Simulation summary

At the r2SCAN ΔSCF level, the Al_Si–Cu_i pair in low quartz (silicon(IV) oxide) (charge 0, atom: Cu with 4 O at 1.96 to 2.45 Å, part of the defect) (remark: such values missed their lab check, which had only other elements) shows a Cu 2p core-level binding energy shift relative to interstitial Cu in charge state +1 of -1.45 eV, an initial-state contribution to the Cu 2p core-level shift relative to interstitial Cu in charge state +1 of -1.50 eV and a final-state screening term in ΔE_B(Cu 2p) relative to Cu_i(q = +1) of 0.05 eV.
At the r2SCAN ΔSCF level, Sn on Hf's site next to interstitial Cu in monoclinic HfO2 in P21/c (charge -1, atom: Cu with 3 O at 1.95 to 2.07 Å, 1 Sn at 2.42 Å and 3 Hf at 2.71 to 2.85 Å, part of the defect) (remark: such values missed their lab check, which had only other elements) shows a ΔE_B(Cu 2p) relative to Cu_Hf (q = -3) of 2.35 eV, an initial-state contribution to the Cu 2p core-level shift relative to substitutional Cu on the Hf site in charge state -3 of 2.77 eV and a final-state relaxation contribution to the Cu 2p BE shift (reference: Cu on the Hf sublattice at charge -3) of -0.42 eV.
According to r2SCAN ΔSCF, the Cl_O–Cl_O pair in red copper oxide in Pn-3m (charge -2, atom: Cu with 1 O at 2.09 Å and 6 Cu at 2.41 to 2.69 Å, bonded to the defect's own Cu) (remark: such values missed their lab check, which had only other elements) has a Cu 2p core-electron binding energy shift (ΔCEBE) relative to the pristine lattice of -1.12 eV, a Cu 2p BE shift due to initial-state effects, relative to the perfect lattice of -1.08 eV and a final-state relaxation contribution to the Cu 2p BE shift from the perfect-lattice value of -0.04 eV.